DFT results

AgCu₂Pd [Cmmm, No. 65] was studied in r²SCAN, where its lightness (L*) equals 84, its CIELAB a* (+ red, − green) equals 1, its b* equals 6 and its C* value in CIELAB color space equals 6.
Within r²SCAN, Ni₄YGe₂ [P4₂/mnm, No. 136] is found to have a lightness (L*) of 81, a CIELAB a* (+ red, − green) of -3, a b* of 11 and a C* value in CIELAB color space of 11.
Ag2AuZn2 [C2/m] was studied in r²SCAN, where its lightness (L*) equals 90, its CIELAB a* (+ red, − green) equals 0.00, its b* equals 15 and its C* value in CIELAB color space equals 15.
Within r²SCAN, Sc2TiRh5B2 [P4/mbm] is found to have a lightness (L*) of 73, a CIELAB a* (+ red, − green) of 1, a b* of -2 and a C* value in CIELAB color space of 2.
Within r²SCAN, AuPt₂Ni [R3̄m, No. 166] is found to have a lightness (L*) of 85, a CIELAB a* (+ red, − green) of 0.00, a b* of 6 and a C* value in CIELAB color space of 6.
Within r²SCAN, AgTl₂F₆ [P4₂/mnm, No. 136] is found to have a lightness (L*) of 39, a CIELAB a* (+ red, − green) of -25, a b* of 23 and a C* value in CIELAB color space of 34.
Pt₂CoTi₃ [P4/mmm, No. 123] was studied in r²SCAN, where its lightness (L*) equals 77, its CIELAB a* (+ red, − green) equals 4, its b* equals 5 and its C* value in CIELAB color space equals 6.
Within r²SCAN, Ga₂Cu₂PtPdTi₂ [P4̄m2, No. 115] is found to have a lightness (L*) of 72, a CIELAB a* (+ red, − green) of 4, a b* of 1 and a C* value in CIELAB color space of 4.
Within r²SCAN, Zr₅Si [Cmmm, No. 65] is found to have a lightness (L*) of 80, a CIELAB a* (+ red, − green) of 0.00, a b* of 4 and a C* value in CIELAB color space of 4.
Within r²SCAN, Zr3Pt3In2Al [Amm2] is found to have a lightness (L*) of 80, a CIELAB a* (+ red, − green) of -1, a b* of 6 and a C* value in CIELAB color space of 6.
Sc3Mg2Pt3 [P63/mcm] was studied in r²SCAN, where its lightness (L*) equals 78, its CIELAB a* (+ red, − green) equals 4, its b* equals 10 and its C* value in CIELAB color space equals 11.
Sn₃PdSc₃ [C2/m, No. 12] was studied in r²SCAN, where its lightness (L*) equals 73, its CIELAB a* (+ red, − green) equals 1, its b* equals 1 and its C* value in CIELAB color space equals 2.
AuSiTe [C2/m, No. 12] was studied in r2SCAN+rVV10, where its lightness (L*) equals 73, its CIELAB a* (+ red, − green) equals 3, its b* equals -3 and its C* value in CIELAB color space equals 4.
AlCu₃Ni₂ [Cmmm, No. 65] was studied in r²SCAN, where its lightness (L*) equals 81, its CIELAB a* (+ red, − green) equals 2, its b* equals 0.00 and its C* value in CIELAB color space equals 2.
Within r²SCAN, Zn₅NbHf₆ [Immm, No. 71] is found to have a lightness (L*) of 78, a CIELAB a* (+ red, − green) of 0.00, a b* of 0.00 and a C* value in CIELAB color space of 1.
In₃Au₄Ba₂Sb [P4̄m2, No. 115] was studied in r²SCAN, where its lightness (L*) equals 83, its CIELAB a* (+ red, − green) equals -1, its b* equals 6 and its C* value in CIELAB color space equals 6.